Task: estimate the r2SCAN+rVV10 result for the band of the antisymmetric Si-O stretch of O bonded to two Si (one mode per cell) at the reacting site after the step O-H* + Si2Cl6 → O-Si(SiCl3)Cl2* + HCl (SiCl3 = trichlorosilyl) on amorphous SiO<sub>2</sub> with 4.1 OH/nm² (1.5 nm² supercell) (remark: such values missed their lab check in r2SCAN+rVV10; one small patch, and a learned potential made the glass; the product may have lower forms).
Answer: harmonic vibrational wavenumber ν̃ 1147 cm⁻¹ and ν̃_harm with H replaced by ²H 1147 cm⁻¹

Task: estimate the GGA-PBEsol result for the band of the rock of GeH3 bonded to Ge (4 modes per cell) at the reacting site after the step Ge2H6(g) → GeH3* + GeH3* (at neighbouring atoms of two dimers in one row (bare Ge and bare Ge)) on otherwise hydrogen-saturated 2×1 silicon (001) surface (2.4 nm² supercell) (remark: the product may have lower forms).
Answer: mean harmonic wavenumber weighted by IR intensity 440 cm⁻¹